Crystal & Symmetry & Functional & Remark & net magnetic moment μ [Bohr magnetons per atom] \\
\hline
Mg3Ir5B2 & P4/mbm & r2SCAN & - & 0.0 \\
Y₂Rh₂Zn & Immm, orthorhombic & r2SCAN+rVV10 & - & 0.0 \\
Mg₂Pt₆B & P4/mmm, tetragonal & revTPSS & - & 0.0 \\
V2Ru3Si & P-3m1 & r2SCAN & - & 0.0 \\
Li₃Rh₂In₃ & R3m, rhombohedral & r2SCAN & - & 0.0 \\
In₂SnS₄ & C2/m, monoclinic & r2SCAN & - & 0.0 \\
Ga₂HfO₅ & Cmcm, orthorhombic & r2SCAN & - & 0.0 \\
K₄CdAs₂ & R3̄m, rhombohedral & r2SCAN & - & 0.0 \\
Cs3Sr2Br7 & I4/mmm & r2SCAN & - & 0.0 \\
Ba₁₆Zr₃Ti₁₂WO₄₈ & R3m, rhombohedral & r2SCANh & the magnetic order is undecided & 0.0 \\
Sr23PbHf4O32 & Cmmm & r2SCAN0 & - & 0.0 \\
Ti₂Ni₃Ir₃ & Pmmm, orthorhombic & r2SCAN & - & 0.1 \\